{"formula": "cubic PrN(100) on top of tetragonal BiOF(001)", "xc": "r2SCAN+rVV10", "interface separation energy [J m-2]": 1.20, "minimum interfacial distance [Å]": 2.46, "potential step due to the interface dipole [eV]": -0.50}
{"formula": "L-Mg2NF(001) on top of hexagonal InGaO3(11-20)", "xc": "r2SCAN+rVV10", "interface separation energy [J m-2]": 2.05, "minimum interfacial distance [Å]": 2.04, "potential step due to the interface dipole [eV]": -0.94}
{"formula": "In0.5625Al0.4375As0.5P0.5/AlAs interface, pseudomorphic on GaAs(001)", "xc": "HSE06 + SOC", "band offset CBM(AlAs) − CBM(In0.5625Al0.4375As0.5P0.5) [eV]": -0.107, "band offset VBM(In0.5625Al0.4375As0.5P0.5) − VBM(AlAs) [eV]": 0.206, "theoretical band gap Eg of In0.5625Al0.4375As0.5P0.5 [eV]": 1.873, "theoretical band gap Eg of AlAs [eV]": 1.971}
{"formula": "MnNi3/6H-SiC(0001) stack", "xc": "r2SCAN with HSE06 band edges", "remark": "this method failed its lab check", "Schottky barrier height for electrons [eV]": 1.36, "Schottky barrier height for holes [eV]": 1.55}